First-principles data

## CoNi₂Si₆ (#71), +0.75% (001) biaxial strain
GFN1-xTB (tight binding) results
volume: 14 Å³ per atom

## BaEuNi₄P₄ (#12), +1.2% (100) biaxial strain
PBEsol results
volume: 17 Å³ per atom

## ordered LiTa₀.₅Nb₀.₅O₃ (#148), -1.5% (0001) biaxial strain
mBJ results
theoretical band gap: 3.8 eV

## Cu3NbS4 (P-43m), on the lattice of Cu3VS4
r2SCAN results
electron effective mass: 1.16 electron masses

## MoSSe, two-dimensional crystal, +2.4% in-plane biaxial strain
GFN1-xTB (tight binding) results
remark: without LO-TO splitting
highest zone-center phonon: 368 cm⁻¹

## GeSiC (#44), -2% (001) biaxial strain
PBEsol results
lattice constant a: 3.301 Å
lattice constant b: 3.351 Å
lattice constant c: 15.01 Å
density: 4.510 g/cm³
mean distance to the nearest neighbour: 2.023 Å
shortest distance from C to its first shell of neighbours: 1.943 Å

## alpha-Pt₂Si, +2.4% (110) biaxial strain
PBE results
remark: without LO-TO splitting
highest zone-center phonon: 291 cm⁻¹

## alpha-MnS, using the CdS cell parameters
PBE+SOC results
magnetic moment: 2.5 μB per atom